Calculations on SrCa2ScSe4 in P2/m with r²SCAN+rVV10 yield an average Bader volume of Sr of 17.9 Å3, an average Bader volume of Ca of 13.8 Å3, an average Bader volume of Sc of 12.6 Å3 and an average Bader volume of Se of 35.8 Å3.
With r²SCAN+rVV10, we obtain for BaTe3S6 in Cmc21 an E above hull of 67 meV atom⁻¹, a cohesive energy Ec of 3.30 eV per atom, a ρ_calc of 4.35 g/cm^3 and an E_form (SOC) of -0.472 eV per atom.